First-principles data

Calculations on NbNi4Bi in P4/nmm, No. 129 with r2SCAN yield a mass density of 9.61 g/cc, an energy above the lowest-energy combination of other phases of 15 meV per atom, an atomisation energy per atom of 4.73 eV atom⁻¹ and a DOS at EF of 0.31 per eV per atom.
Calculations on ZnBeTe2 in Cmmm, No. 65 with DD-r2SCANH with spin-orbit coupling yield a DD-r2SCANH minimum direct gap minus fundamental gap of 0.59 eV.
Calculations on Rb2MgSiS4 in I-42m, No. 121 with HSE06 yield a calculated band gap Eg of 4.83 eV.
Calculations on CsLi11TaSb3S16 in P21, No. 4 with r2SCAN+rVV10 yield a calculated band gap Eg of 2.53 eV.
With r2SCAN, we obtain for gallium monofluoride in P4/nmm, No. 129 a mass density of 4.59 g/cc and an atomisation energy per atom of 3.49 eV atom⁻¹.
With r2SCAN, we obtain for CaAlCrO4 in P21/m, No. 11 a net magnetic moment μ of 0.00 μ_B/atom.
With r2SCAN, we obtain for monoclinic lanthanum tantalate in P21/c, No. 14 a formation energy per atom of -3.53 eV atom⁻¹.
Calculations on Ba5In3HfTa3O18 in P2/m, No. 10 with r2SCAN yield a formation energy per atom of -3.00 eV atom⁻¹.
Calculations on AgAl(CO3)(OH)2 in Imma, No. 74 with r2SCAN yield a mass density of 3.77 g/cc and an atomisation energy per atom of 4.92 eV atom⁻¹.
With r2SCAN, we obtain for the (30-31) surface of HfCo3B2 in P6/mmm (no spin) a γ_surf of 3.10 J/m^2.
Calculations on Ga2Si2O7 in P21/c, No. 14 with r2SCAN yield a K0 of 130 GPa.
With r2SCAN, we obtain for Ba6Ti4Nb4O19 in Cm, No. 8 a shear modulus of elasticity of 79 GPa and a Young's modulus of 198 GPa.
With r2SCAN, we obtain for Rh2Au3Zn3 in P21/m, No. 11 (spin polarisation off) a mass density of 13.62 g/cc, an atomisation energy per atom of 3.45 eV atom⁻¹ and a DOS at EF of 0.291 per eV per atom.
Calculations on Cu2Ti5O11 in P-1, No. 2 (spin polarisation off) with r2SCAN+U yield a mass density of 3.84 g/cc.
Calculations on the (100) surface of KAg3GaTa3O12 in P21/m with r2SCAN yield a γ_surf of 0.82 J/m^2.
With G0W0 from r2SCAN, we obtain for HgCd2O2(OH)Cl in C2/m, No. 12 a calculated electronic energy gap Eg in the G0W0 approximation of 3.07 eV.
Calculations on Sr5Sn2O9 in P42/mnm, No. 136 with r2SCAN yield a net magnetic moment μ of 0.00 μ_B/atom.
With r2SCAN, we obtain for Hf2FeCo5B2 in P4/mbm a mean atomic volume of 11.3 A^3/atom.
Calculations on RbPb2I4Br in I4/mcm, No. 140 with vdW-DF3-opt2 yield a mass density of 6.14 g/cc and an energy above the lowest-energy combination of other phases of -3 meV per atom.
Calculations on Mg3ZnO4 in Pm-3m, No. 221 with r2SCAN+rVV10 yield a formation energy per atom of -2.67 eV atom⁻¹.
With r2SCAN+U, we obtain for BiFe2O5 in Pbam, No. 55 a maximum on-site magnetic moment of 3.89 μB, a Js of 0.00 T and an energy by which FM order is favored over the best competing order of -100.3 meV per magnetic atom.
With r2SCAN, we obtain for AgCu2Se2 in P-421m a net magnetic moment μ of 0.00 μ_B/atom.
Calculations on LaPt4Hg in F-43m, No. 216 with LDA yield a mass density of 17.18 g/cc, an energy above the lowest-energy combination of other phases of -82 meV per atom and a DOS at EF of 0.29 per eV per atom.
Calculations on K4Ta2Se9 in P-1, No. 2 with r2SCAN yield a net magnetic moment μ of 0.00 μ_B/atom.
Calculations on Cl substituting for S in Ag2TiS3 in Cmce, No. 64 with derived from HSE06, and from a hydrogen-like model (on r2SCAN+rVV10's band mass), and from the study of a defect (r2SCAN+rVV10, against HSE06's band edges) yield a formation energy of the donor in its ionized state for EF at the bottom of the conduction band of 0.71 eV.
Calculations on BiMgTaO6 in P42nm with r2SCAN yield a K0 of 162 GPa.
Calculations on Cs2Sc5Th3As4Te6 in R-3m, No. 166 (compare: mixture) with RPBE yield a volume calculated with the RPBE functional of 30.59 A^3/atom and a RPBE enthalpy of formation ΔHf at 0 K of -1.227 eV atom⁻¹.
Calculations on HfMnP in Pnma with r2SCAN yield a mean atomic volume of 14.3 A^3/atom.
Calculations on cadmium orthosilicate in R-3, No. 148 with HSE06 yield a calculated smallest direct band-gap energy Eg,dir of 3.35 eV and a calculated E_gap with SO coupling of 3.35 eV.
Calculations on Mn2RuSn in I-4m2, No. 119 with r2SCAN yield a formation energy per atom of -0.20 eV atom⁻¹.
With r2SCAN, we obtain for RuIr2B2 (20-21) in P63/mmc, No. 194 a γ_surf of 2.27 J/m^2.
Calculations on Ti2CuAuSi2 (120) in Pmn21, No. 31 with r2SCAN yield a γ_surf of 1.43 J/m^2.